We ran DFT (PBEsol) on a random distribution of interstitial nitrogen in Ru (P63/mmc, hexagonal) (N_defects/N_sites = 3.1/100) and found that its root mean square deviation (RMSD) of atomic positions from the lattice sites is 0.06 Å, its largest principal strain against the perfect crystal at equal volume (in any cell, uncertain by up to 2 points) is 0.1 % and its mean number of ruthenium neighbours around an interstitial is 6.